DFT results

r²SCAN+D3(BJ) predicts that P incorporated on the S sublattice (site 2 of 4) in MoNb2S8V [P-6m2] (1 in 24) has an energy of substitution of 1.84 eV.
GGA-PBEsol gives Al substituting for Mo in Cs2MoBr6 [Fm-3m] (1 in 4) an energy of substitution of -1.85 eV.
HSE gives Co incorporated on the Ni sublattice in Ni6ScSi6 [P-31m] (1 in 18) an energy of substitution of 0.58 eV.
r²SCAN gives Cl substituting for N (site 2 of 2) in Nb8CN3 [P-3m1] (1 in 12) (remark: doubtful) an energy of substitution of 4.58 eV.
GGA-PBEsol gives Cd incorporated on the Au sublattice (5-fold site) in As4Au3Ba2Cu [C222] (1 in 9) an energy of substitution of 0.37 eV.
r²SCAN predicts that Cd incorporated on the Zn sublattice in GeO3Zn ilmenite (1 in 8) has an energy of substitution of 1.02 eV.
GGA-PBEsol predicts that Cd incorporated on the Sr sublattice in O4SnSr2 [P42/ncm] (1 in 8) has an energy of substitution of 4.22 eV.
GGA-PBEsol predicts that Te substituting for P (site 3 of 4) in In2PAs [P3m1] (1 in 12) (remark: doubtful) has an energy of substitution of 0.53 eV.
HSE06+D3(BJ) predicts that Mg substituting for Ta (site 1 of 2) in 4Hb-TaS2 [P63/mmc] (1 in 12) has an energy of substitution of 0.86 eV.
r²SCAN gives B incorporated on the P sublattice (next to 4 Sc, 4 Ti and 1 Zr) in P2ScTi2Zr [I4mm] (1 in 10) an energy of substitution of 3.08 eV.
GGA-PBEsol predicts that Ag incorporated on the Ca sublattice in Ca2F2Te [I4/mmm] (1 in 10) has an energy of substitution of 4.39 eV.
HSE gives N incorporated on the P sublattice (site 3 of 3) in AlAs5Ga7P3 [Cm] (1 in 6) (remark: doubtful: it includes the strain energy of another functional's geometry) an energy of substitution of 1.18 eV.
PET-OMAD-S (machine-learned potential) predicts that Ge incorporated on the In sublattice (9-fold site) in In3La5O [Fmmm] (1 in 12) has an energy of substitution of -0.79 eV.
GGA-PBEsol predicts that Mg substituting for Mo in ZnMoO4 [P2/c] (1 in 4) has an energy of substitution of 7.40 eV.
HSE gives Cs incorporated on the Ba sublattice in BaCrS2 [P4/nmm] (1 in 8) an energy of substitution of 2.71 eV.
r²SCAN+D3(BJ)-ATM gives Ti substituting for Sb in KB2SbO6 [R-3] (1 in 4) an energy of substitution of -2.71 eV.
GGA-PBEsol predicts that Al substituting for Co in La5Co2Te [Fmmm] (1 in 8) has an energy of substitution of -0.65 eV.
MACE-MPA-0 (machine-learned potential) predicts that Mn substituting for Ti in TiPd6In [P4/mmm] (1 in 4) has an energy of substitution of 1.84 eV.
GGA-PBEsol gives Pb substituting for Fe in CoCrFeO4 [Imma] (1 in 4) (remark: not the ground state; doubtful) an energy of substitution of 1.33 eV.
r²SCAN gives Br substituting for S in ZrS [P4/nmm] (1 in 16) an energy of substitution of 2.15 eV.
SevenNet-0 (machine-learned potential) gives Hf substituting for Gd (6-fold site) in Gd7RuI12 [R-3] (1 in 14) an energy of substitution of 2.44 eV.
GGA-PBEsol gives Te incorporated on the Se sublattice (next to 2 Cu and 2 Ge) in orthorhombic Cu2GeSe3 (1 in 15) (remark: doubtful: it relaxed to a cell whose proportions differ from the given one's by over 8%) an energy of substitution of 0.41 eV.
PET-MAD-S 1.6 (machine-learned potential) gives Cu substituting for Mo in MoP [P3m1] (1 in 18) an energy of substitution of 2.12 eV.
GGA-PBEsol gives Gd incorporated on the Nb sublattice in A15 GeNb3 (1 in 24) an energy of substitution of 1.22 eV.
SG4 gives Te incorporated on the S sublattice (next to 1 Cd and 3 Hg) in CdHg6MgS8 [P-42m] (1 in 16) (remark: doubtful: it includes the strain energy of another functional's geometry) an energy of substitution of 0.36 eV.
LDA predicts that Zn incorporated on the Al sublattice in AlNSc2 [P63/mmc] (1 in 8) (remark: doubtful: it includes the strain energy of another functional's geometry) has an energy of substitution of 0.60 eV.
HSE predicts that Pt incorporated on the Cu sublattice in orthorhombic Cu2GeS4Zn (1 in 8) (remark: doubtful: it includes the strain energy of another functional's geometry) has an energy of substitution of 1.65 eV.
optPBE-vdW predicts that B substituting for Si in MgCu2SiS4 [Pmn21] (1 in 4) has an energy of substitution of 1.16 eV.
HSE gives Au incorporated on the Rh sublattice in GaRh2V [P4/mmm] (1 in 16) (remark: doubtful: the cells may differ in a second way, such as a distortion that only some of them made, so their differences needn't come from the stated change) an energy of substitution of 1.21 eV.
TM gives Ge incorporated on the Si sublattice in HfPtSi [Pnma] (1 in 8) (remark: doubtful: the cell isn't fully relaxed) an energy of substitution of 0.56 eV.
GGA-PBEsol predicts that W incorporated on the Nb sublattice (site 3 of 4) in ordered Ta0.375Nb0.625P [Amm2] (1 in 10) has an energy of substitution of 1.04 eV.
HSE gives S incorporated on the Cl sublattice in Cl6Fr2Ta [Fm-3m] (1 in 24) (remark: doubtful: the cells may be in different spin or electronic states, so their differences needn't come from the stated change) an energy of substitution of -0.37 eV.